{"compound": "gas-phase abstraction Ru(Me-amd)2(CO)2 + CH3 → Ru(CH3NC(CH2)NCH3)(Me-amd)(CO)2 + CH4", "system": "Me-amd: N,N'-dimethylacetamidinate", "method": "ωB97M-V//ωB97X-D3(BJ)", "Eckart tunneling factor at the highest transition state (100 °C)": 9.6, "Eckart tunneling factor at the highest transition state (200 °C)": 3.7, "Eckart tunneling factor at the highest transition state (300 °C)": 2.4, "Eckart tunneling factor at the highest transition state (400 °C)": 1.9}